DFT results

LDA run on Sr2AgO4 [I4/mmm, tetragonal] finished: bulk modulus = 126 GPa
r2SCAN run on Cs2RbAlF6 [R-3, rhombohedral], same cell size and shape as Cs2RbRhF6 (remark: without LO-TO splitting) finished: top zone-centre optical mode = 534 cm-1
MS1 run on CuScSe2 [P4/mmm, tetragonal] finished: enthalpy of formation = -0.95 eV per atom
SevenNet-l3i5 (machine-learned potential) run on Ca2Zr2PbGeO10 [P1, triclinic] finished: volume per atom = 14.2 Å³/atom